Simulation summary

tetragonal PbBi (space group P4/mmm) was studied in PBE, where its density of states within about 0.2 eV of the Fermi energy equals 0.537 states/eV per atom and its average Fermi velocity equals 11.05 10⁵ m/s.
Within PBE+D3, ε-Ag3Sn(100) (t_film = 9.8 Å) is found to have a density of states within about 0.2 eV of the Fermi energy of 0.255 states/eV per atom.